| Formula | Symmetry | System | Functional | Remark | Result |
|---|---|---|---|---|---|
| loss of one H atom from adsorbed CH3NHCH2CH2 to the Ni(111) surface, leaving CH3NHCH2CH* and H* | - | - | rev-vdW-DF2 | this method missed its lab check | activation barrier from the adsorbed reactant 0.48 eV |
| amorphous InGaZnO4 (cooled at 270 K/ps) | - | O atom (bonded to 1 In and 2 Ga; 2.65 Å from the defect) at an O vacancy holding two H (charge 0; as two H on metals; the missing O was bonded to 1 In, 1 Ga and 2 Zn; nearest metals Ga at 1.8 Å, Zn at 2.0 Å, In at 2.2 Å, Zn at 2.3 Å and In at 3.6 Å) | r2SCAN meta-GGA | not checked against measurements; a learned potential made the glass; with the core hole its sign may differ | initial-state O 1s binding-energy shift (relative to its element's mean in the defect-free film) 0.46 eV; initial-state O 1s binding-energy shift (relative to the same atom without the defect) 0.05 eV |
| 4H-silicon carbide | - | He interstitial migration, path: the lowest for long-range travel within one plane, charge 0 | HSE06 hybrid DFT | a rival form or path lies close; not checked against measurements | lowest principal value of the saddle's elastic dipole less the ground state's orientation average (positive if it expands the crystal) -4.8 eV; middle principal value of the saddle's elastic dipole less the ground state's orientation average (positive if it expands the crystal) 5.6 eV; highest principal value of the saddle's elastic dipole less the ground state's orientation average (positive if it expands the crystal) 8.7 eV |
| reaction Mo(N(CH3)2)* → Mo(CH3NCH2)* + H* on Mo(321) | - | - | RPBE//rev-vdW-DF2 | this method puts whole depositions too far uphill | reaction energy (each species adsorbed separately) -0.66 eV |
| Ti2InN | P63/mmc | r2SCAN structure | HSE06 + Boltzmann transport with a constant mean free path | the same calculation in r2SCAN missed its lab check | ordinary weak-field Hall coefficient at 295 K (negative if electron-like) (field along a) -3.35 ×10⁻¹⁰ m³/C; ordinary weak-field Hall coefficient at 295 K (negative if electron-like) (field along c) -4.53 ×10⁻¹⁰ m³/C; ordinary weak-field Hall coefficient at 295 K (negative if electron-like) (averaged over directions) -3.74 ×10⁻¹⁰ m³/C |
| cubic aluminum arsenide | - | Al-site Co (Co_Al), charge -1, 3 unpaired electrons, no free-carrier scattering, 1e20 defects/cm³ | r²SCAN + T-matrix and Boltzmann transport | this method missed its lab check on dopants that give free carriers; leaves out scattering by the defect's spin or reorientation | mean phonon-defect scattering rate from the mass change alone (0.5 THz) 0.0029 ns⁻¹; mean phonon-defect scattering rate from the mass change alone (1 THz) 0.055 ns⁻¹; mean phonon-defect scattering rate from the mass change alone (1.5 THz) 0.38 ns⁻¹; mean phonon-defect scattering rate from the mass change alone (2 THz) 2.2 ns⁻¹; mean phonon-defect scattering rate from the mass change alone (3 THz) 15 ns⁻¹; mean phonon-defect scattering rate from the mass change alone (4 THz) 8.9 ns⁻¹ |
| wurtzite AlN alloyed with B and Gd at 16.7% and 16.7% of the cation sites, respectively | - | stress-free, one quasi-random Al32B8Gd8N48 cell, single domain | HSE06 hybrid DFT | not checked against measurements | elastic constant C11 248 GPa; elastic constant C12 105 GPa; elastic constant C13 114 GPa; elastic constant C33 281 GPa; elastic constant C44 95 GPa |
| Si(100)-(2×1), with one Cl on each dimer atom | - | one impact of a neutral 5 eV H atom, incident along the normal, on a line that passes 1.91 Å from Si 1.2 Å below the top and 0.14 Å from Si 2.5 Å below the top, slab at 0 K | r²SCAN molecular dynamics | one trajectory, not a mean | kinetic energy of the atoms that stay (at the run's end, after 101 fs) 0.43 eV; gain in potential energy (at the run's end, after 101 fs) 0.37 eV; energy carried off by the damping that stands for the surrounding solid (at the run's end, after 101 fs) 0.01 eV |
| Ge–O bond cleavage in GeH2(SiH3)-OH (a cluster model of SiGe) by HCl in aqueous solution | - | 3 further explicit waters, etchant at 1 mol/L, its parts already together, associative path | PBE0-D3(BJ)/SMD//B3LYP-D4 | this method missed its lab check; no saddle was found, so a constrained structure stands in for it; in ωB97M-V/SMD it lies below a neighboring minimum, so is no barrier from that side | Gibbs energy of the second transition state relative to the separated reactants (Ge-O breaks, 25 °C) -3.1 kJ/mol |
| bare monoclinic ZrO2(-111) | - | ordered monolayer of the sulfonic acid C8H18O3S (R-SO3H → RSO3* + H*, R = octyl, H* on a surface anion), 4.51 molecules per nm², 2 per cell | rev-vdW-DF2 | not checked against measurements | reaction energy per molecule (from the uncoated surface and the gas, negative if favourable) -2.76 eV; reaction energy per area (from the uncoated surface and the gas, negative if favourable) -12.4 eV/nm² |
| the aqueous cleavage of the Si-Si bond of SiH2(OH)-SiH2OH (a cluster model of silicon) by F⁻ | - | 3 further explicit waters, etchant at 1 mol/L, associative path | ωB97M-V/C-PCM//B3LYP-D4 | this method missed its lab check | Gibbs energy barrier at 25 °C (largest rise from the reactants or any minimum reached first) 52.1 kJ/mol; log10 of the Eyring rate per bond in s⁻¹ (25 °C, 1 mol/L of etchant) 3.7 |
| amorphous InGaZnO_x (In/Ga/Zn molar ratio 1/3/2) | - | random atom, defect-free | r²SCAN ΔSCF | not checked against measurements; a learned potential made the glass | core-level O 1s binding-energy shift (relative to its element's mean in the defect-free film, mean over the 4 sites where it's bonded to 1 In, 1 Ga and 1 Zn) -0.36 eV; core-level Zn 2p binding-energy shift (relative to its element's mean in the defect-free film, mean over 12 sites) -0.10 eV; core-level Zn 2p binding-energy shift (relative to its element's mean in the defect-free film, lowest of 12 sites) -0.44 eV; core-level Zn 2p binding-energy shift (relative to its element's mean in the defect-free film, highest of 12 sites) 0.35 eV; scatter (1σ) of the core-level Zn 2p binding-energy shift (over 12 sites) 0.21 eV; core-level Zn 2p binding-energy shift (relative to its element's mean in the defect-free film, mean over the 5 sites where it's bonded to 4 O) -0.15 eV |